Computed values

crystal & space group & case & method & remark & result & measured \\
\hline
tetragonal cadmium zinc telluride CdZnTe$_2$ & No. 122 & - & PET-MAD-S 1.6 (machine-learned potential) & - & cell volume per atom 31.7 Å3/atom & - \\
rubidium potassium sodium arsenide (RbK₃Na₂As₂) & P3m1, trigonal & uniaxially strained by -3% along [112̄0] & GGA-PBEsol & - & strain-induced change in total energy 2.770 meV/atom; stress along the uniaxial loading direction (positive for tension) -0.922 GPa & - \\
tetragonal rubidium cesium zinc oxide RbCsZnO$_2$ & No. 107 & - & HISS & - & theoretical E$_{gap}$ 3.98 eV & - \\
MgRuO4 & Pnc2 & +0.8% biaxial strain in the (001) plane & GGA-PBEsol & - & density of states within about 0.4 eV of the Fermi energy 0.624 states/eV per atom; strain-induced change in total energy 0.986 meV/atom; average in-plane stress (σ$_{xx}$ + σ$_{yy}$)/2 (tensile > 0) 1.833 GPa & - \\
tetragonal ScGeO & No. 129 & - & r²SCAN & - & density ρ 5.180 g/cm^3; ⟨d$_{NN}$⟩ 2.401 Å; a-axis length 2.979 Å; lattice constant c 9.653 Å; mean radius of the first coordination shell around the germanium site 2.887 Å & - \\
Hf2TiS6 & P-3m1 & -2% biaxial strain in the (0001) plane & r2SCAN+D3(BJ) & - & lowest optical phonon frequency at Γ (imaginary shown as negative) 21.16 cm⁻¹ & - \\
rhombohedral scandium hafnium nitride Sc$_2$HfN$_2$ & No. 166 & - & LDA & - & lowest optical phonon frequency at Γ (imaginary shown as negative) 168.5 cm⁻¹ & - \\
tetragonal beryllium lead antimonide BePbSb$_2$ & No. 122 & - & HSEsol & - & cell volume per atom 28.2 Å3/atom & - \\
rhombohedral CuGePAs & No. 160 & - & r²SCAN & - & product of resistivity and electron mean free path in the ab plane 16.03 10⁻¹⁶ Ω m²; c-axis resistivity–mean free path product 41.07 10⁻¹⁶ Ω m² & - \\
LiZrRhSi & F-43m & - & LDA & - & lowest optical phonon frequency at Γ (imaginary shown as negative) 215.8 cm⁻¹ & - \\
tetragonal intermetallic Zr$_8$Fe$_3$Ni & No. 89 & - & optB88-vdW & - & ΔH$_f$ -0.24 eV per atom & - \\
fluorite CaF$_2$ & - & -2.25% uniaxial strain along [111] & evGW0@r2SCAN & - & theoretical direct band gap 11.61 eV & unstrained CaF2 (fluorite, Fm-3m): smallest direct gap 11.7 eV (single crystal, Γ15-Γ1 interband transition, above exciton peak, reflection spectra) \\
tetragonal intermetallic YScCdAg & No. 99 & - & r²SCAN & - & density of states within about 0.2 eV of the Fermi energy 0.739 states/eV per atom; average v$_F$ 3.846 10⁵ m/s; intraband plasma frequency ω$_p$ (isotropic average) 3.971 eV; unscreened plasma energy in the basal plane 4.538 eV; unscreened plasma frequency along c 2.475 eV; orientationally averaged ρλ figure of merit 14.39 10⁻¹⁶ Ω m² & - \\
NbTa & Cmmm & on the lattice of NbMo & WC & - & theoretical E$_{gap}$ 0.00 eV & - \\
Pb3Sn3Se2Te4 & C2/m & +3% biaxial strain in the (010) plane & GGA-PBEsol & doubtful: differences from other cells or methods may come from unequal k-meshes, smearings or other settings & lowest optical phonon frequency at Γ (imaginary shown as negative) -44.84 cm⁻¹ & - \\
tetragonal MgZn$_4$STe$_4$ & No. 82 & - & r²SCAN & - & static dielectric constant ε$_0$ 9.8 & - \\
GaAl2B2N5 & Imm2 & at 2 GPa & PET-OMAD-S (machine-learned potential) & - & cell volume per atom 8.6 Å3/atom & - \\
GeSb & Fm-3m & - & r²SCAN & - & density of states within about 0.2 eV of the Fermi energy 0.453 states/eV per atom; intraband plasma frequency ω$_p$ (isotropic average) 10.86 eV; orientationally averaged ρλ figure of merit 6.613 10⁻¹⁶ Ω m² & - \\
4H-SiC & - & +0.8% uniaxial strain along [11-20] & HSE06 & - & theoretical E$_{gap}$ 3.15 eV & unstrained SiC (4H, P63mc): band gap 3.1 eV (298 K) \\
KNbO2 & R3m & - & LDA & - & cell volume per atom 12.0 Å3/atom & - \\
orthorhombic PbZn$_3$SeTe$_3$ & No. 25 & - & r²SCAN & - & cell volume per atom 31.1 Å3/atom & - \\
hexagonal SiGe & No. 194 & - & r²SCAN & - & density ρ 4.702 g/cm^3; ⟨d$_{NN}$⟩ 2.612 Å; a-axis length 3.765 Å; lattice constant c 5.795 Å; shortest Si nearest-neighbor distance 2.612 Å & - \\
tetragonal hafnium germanide Hf$_2$Ge & No. 140 & +4.5% uniaxial strain along [100], other dimensions held & r²SCAN & doubtful & density of states within about 0.2 eV of the Fermi energy 0.309 states/eV per atom & - \\
cubic intermetallic ScAgCuZn & No. 216 & - & r²SCAN & - & ΔH$_f$ -0.21 eV per atom & - \\